First-principles data

Compound & Space group & experiment & Method & Remark & Formation energy [eV/atom] \\
\hline
NaTl-type LiCd & Fd$\bar{3}$m & - & GGA-PBEsol & - & -0.3 \\
InGa$_{3}$Te$_{4}$ & P3m1 & - & PBE+D4 & doubtful: it includes the strain energy of another functional's geometry & -0.3 \\
LiVOF3 & P21 & - & PBE+U & - & -3.0 \\
Ge$_{3}$Si$_{5}$ & P3m1 & - & GGA-PBE & - & 0.0 \\
HfMoV$_{2}$O$_{8}$ & P2 & - & r²SCAN & doubtful: it includes the strain energy of another functional's geometry & -2.7 \\
TiCu$_{2}$Al & P4/mmm & - & RPBE & - & -0.2 \\
TaPBr & P$\bar{3}$m1 & - & DFT-LDA & - & -0.6 \\
hexagonal lanthana & - & formation enthalpy = -1793.7 kJ/mol (A-type, 298 K) & GGA-PBE & - & -3.4 \\